Simulation summary

We ran r2SCAN on AcNiSbH (No. 156) and found that its 6d-projected local density of states at the Fermi level per eV per actinium atom is 0.40, its 5f-projected local density of states at the Fermi level per eV per actinium atom is 0.10, its 3d-projected local density of states at the Fermi level per eV per nickel atom is 0.80, its 5s-projected local density of states at the Fermi level per eV per antimony atom is 0.005, its 5p-projected local density of states at the Fermi level per eV per antimony atom is 0.34 and its 1s-projected local density of states at the Fermi level per eV per hydrogen atom is 0.072.
We ran r2SCAN on CrHfN₂ (No. 166) and found that its 3d-projected local density of states at the Fermi level per eV per chromium atom is 0.50, its 5d-projected local density of states at the Fermi level per eV per hafnium atom is 0.24 and its 2p-projected local density of states at the Fermi level per eV per nitrogen atom is 0.057.
We ran r2SCAN on NbCuSi (No. 139) and found that its 4d-projected local density of states at the Fermi level per eV per niobium atom is 0.40, its 3d-projected local density of states at the Fermi level per eV per copper atom is 0.048 and its 3p-projected local density of states at the Fermi level per eV per silicon atom is 0.093.
When ScZr5In2 (Pbam) is calculated with r2SCAN, the 3d-projected local density of states at the Fermi level per eV per scandium atom is 1.00, the 4d-projected local density of states at the Fermi level per eV per zirconium atom is 1.11, the 5s-projected local density of states at the Fermi level per eV per indium atom is 0.010 and the 5p-projected local density of states at the Fermi level per eV per indium atom is 0.19.